DFT results

## Cu2 Hf1 Zr1(101) surface (P4mm)
DFT-r2SCAN results
surface energy: 2.05 J/m2

## Ba1 Hg1 Mg1 Sb2 (Pnma), temperature: 300
DFT-PBEsol results
κ_L along the c axis at 300 K from the phonon BTE with PBEsol: 0.37 W/mK

## VO(OH) (Cmc21)
DFT-HSE06 results
calculated band gap E_g: 3.07 eV

## arsenopyrite-type OsAsS(001) surface
DFT-r2SCAN results
surface energy: 1.45 J/m2

## rocksalt barium polonide
DFT-PBEsol results
B_0: 29 GPa

## As1 Cd2 P1 (P21/c)
r2SCAN+rVV10 results
G: 29 GPa
elastic modulus: 77 GPa

## N1 Ta1 W2 (P4/nmm)
DFT-r2SCAN results
G: 188 GPa
elastic modulus: 476 GPa

## Pb1 Sn2 Tb1(212) surface (P4/mmm)
r2SCAN+rVV10 results
surface energy: 0.67 J/m2

## K1 Mg4 S2 Se4 Y1 (P-3m1)
DFT-r2SCAN results
mean atomic volume: 26.0 Å³ per atom

## As1 I2 Sb1 Zn4 (I-42m), temperature: 300
r2SCAN+rVV10 results
lattice thermal conductivity along [001] at 300 K obtained by solving the BTE with r2SCAN force constants: 1.29 W/mK

## Ag3 O12 Sc2 V3 (Ia-3d)
DFT-r2SCAN results
E_form: -2.37 eV per atom

## Lu2 S5 Sn1 (Imm2)
DFT-r2SCAN results
calculated band gap E_g: 1.94 eV

## K2 Na1 P1 (R3m), temperature: 300
Boltzmann equation in PET-MAD, on a structure that the potential relaxed and DFT didn't results
direction-averaged lattice thermal conductivity at 300 K from the phonon BTE with a machine-learning interatomic potential: 0.94 W/mK
BTE-calculated κ_latt in the direction of easiest heat flow at 300 K (ML interatomic potential): 1.13 W/mK
MLIP-BTE phonon thermal conductivity at 300 K, minimised over all directions: 0.58 W/mK
max-to-min anisotropy ratio of the phonon thermal conductivity at 300 K from BTE calculations with a machine-learned force field: 1.94
orientation-averaged phonon thermal conductivity at 300 K excluding phonon-isotope scattering (BTE with MLIP force constants): 0.94 W/mK
average phonon linewidth-to-frequency ratio at 300 K from the Boltzmann transport equation with a machine-learned interatomic potential: 6.68 %

## Nb2 Ti1(11-20) surface (P-3m1)
r2SCAN+rVV10 results
surface energy: 2.37 J/m2

## Mo2Si (I4/mcm)
DFT-r2SCAN results
net magnetic moment μ: 0.00 μB/atom

## kyanite (Al2SiO5) (P-1)
Boltzmann equation in r2SCAN results
off-diagonal share of κ_lat at 300 K with the r2SCAN meta-GGA: 4.00 %
lattice thermal conductivity anisotropy ratio κ_max/κ_min at 300 K (BTE, r2SCAN): 1.24
r2SCAN BTE phonon thermal conductivity κ_ph in the direction of poorest heat conduction at 300 K: 21.46 W/mK
average frequency-normalised phonon broadening at 300 K at the r2SCAN level: 0.8 %
Tr(κ_L)/3 at 300 K from DFT (r2SCAN) and the Boltzmann transport equation: 23.43 W/mK
experiment: thermal conductivity = 17.4 W/(m K) (kyanite, polycrystal, 298 K)